Task: estimate the r²SCAN on r²SCAN+rVV10 geometries result for a surface Ta atom (bonded to 5 N, and to Mo of the adsorbate; 0.5 Å below the adsorbate-free surface's top heavy atom) beside the adsorbed product of the step MoO2Cl2 → MoO2Cl* + Cl* on bare, distorted (100) surface of cubic TaN (surface coverage 0.65 nm⁻²) (remark: the thin slab distorts; the surface is metastable, as it has a lower form; the program warned about the relaxation's electronic state; the product may have lower forms).
Answer: net Bader charge of the tantalum atom in the ground state 1.62 e and Bader charge of Ta with the core hole (hole charge included) 1.13 e

Task: estimate the r²SCAN with HSE06 band edges result for calcium-site gold (AuCa) in fluorite CaF2 (remark: such peaks were too low in GaN; this method missed its lab check on levels).
Answer: PL band maximum ħω_max for radiative capture of a CBM electron in charge state 0 2.95 eV

Q: What does harmonic transition-state theory on optB88-vdW//rev-vdW-DF2 give for the reaction MoO2(acac)2* → MoO2(acac)* + acac* on Mo(110) precovered with 24.0 B per nm² (1.75 nm² cell, acac: acetylacetonate) (remark: the same calculation in rev-vdW-DF2 missed its lab check on clean surfaces' barriers; the search may have missed a lower arrangement of the layer; the saddle is mainly another motion than the bond's breaking; may be too fast, as any rise to the separated fragments isn't counted)?
A: The log10 of the fraction of gas-phase collisions with the surface that lead to reaction at 300 °C is 0.0.

Q: What does r²SCAN ΔSCF give for the niobium–nitrogen complex (NbHf–NO) in monoclinic HfO2 (charge 0, on the O site with 4 Hf at 2.14 to 2.25 Å, atom: Nb with 1 N at 1.94 Å and 6 O at 1.98 to 2.24 Å, part of the defect) (remark: such values missed their lab check, which had only other elements)?
A: The Nb 3d XPS chemical shift vs. Nb on the Hf site (q = +1) is -0.98 eV, the initial-state component of the Nb 3d XPS chemical shift, referenced to niobium substituting for hafnium in the +1 charge state is -0.88 eV and the final-state contribution to the Nb 3d core-level shift relative to Nb on the Hf site in charge state +1 is -0.10 eV.

Task: estimate the r²SCAN+rVV10 result for the reaction HF(g) → F(surface) + 1/2 H2(g) on Rh(100) + 0.9 F/nm² (adsorbed on the bare surface) (surface unit cell of 1.15 nm²) (remark: this method missed its lab check; its electronic state is in doubt).
Answer: mean reaction energy between zero coverage and this coverage -0.32 eV

Q: What does rev-vdW-DF2 give for the F-transfer step from adsorbed IrF4 to the Ir(100) surface, IrF4* → IrF3* + F*?
A: The Ir-F bond length in the transition state (breaking bond) is 2.15 Å, the absolute value of the transition-state imaginary frequency, frozen slab is 94 1/cm, the total net Bader charge of the adsorbed species in the TS geometry is -1.00 e and the zero-point energy correction to the forward activation energy is -0.01 eV.

Q: What does HSE06//r²SCAN+rVV10 give for originally bare Cu2O(111) in which 2.4 O per nm² were replaced by 2 Cl apiece (surface unit cell of 1.24 nm²) (remark: a rebuilt layer, which a real surface needn't reach; its electronic state is in doubt)?
A: The valence-band maximum (VBM) of the upper half-slab on the absolute vacuum scale is -6.26 eV and the LUMO energy of the top half of the slab with respect to the vacuum level is -5.81 eV.

Task: estimate the r²SCAN+rVV10//rev-vdW-DF2 result for the reaction Ni(tmeda)Cl2(g) + 1/2 Si2H6(g) → Ni(s) + tmeda(g) + SiCl2(g) + 3/2 H2(g) (tmeda: tetramethylethylenediamine) (remark: this method missed its lab check, putting depositions too far uphill).
Answer: reaction energy from total electronic energies 1.44 eV, Gibbs free energy change at 200 °C for gaseous reactants and products each at 1 bar -0.21 eV, Gibbs free energy change at 300 °C for gaseous reactants and products each at 1 bar -0.51 eV and Gibbs free energy change at 400 °C for gaseous reactants and products each at 1 bar -0.81 eV